Compound, Space group, Case, Method, Result
MnCuKS2, #119, "(1 0 0)-oriented surface, 7.8 Å film", GGA-PBEsol, VBM depth below vacuum 3.55 eV
Al5AsSb4, #160, -, GGA-PBEsol, lattice constant a 4.295 Å; unit-cell parameter c 52.61 Å; crystal density 4.130 g/cm³; mean NN distance 2.604 Å; shortest interatomic distance 2.470 Å
VO2, -, "(100) film, about 11 Å thick, with S for the outermost O", vdW-DF-C09, workfunction 5.70 eV
AuPd, #166, "neutral Pd monovacancy, 32-atom cell, Au-rich", GGA-PBEsol, ΔEf 1.26 eV